## Li16 N8 Nb2 O1 in R3̄, Pb incorporated on the Li sublattice (PbLi) (next to 5 Li and 4 N), 1-in-16 replacement
PBE results
avg. dopant–NN distance (9 neighbors): 2.915 Å
ΔV_atom/V_atom: 23.38 %

## ordered Na₀.₅Li₀.₅CuSe in P4mm, Br incorporated on the Se sublattice (BrSe) (9-fold site), doped with 12.5% bromine
PBEsol results
avg. dopant–NN distance (9 neighbors): 3.154 Å
ΔV_atom/V_atom: 15.16 %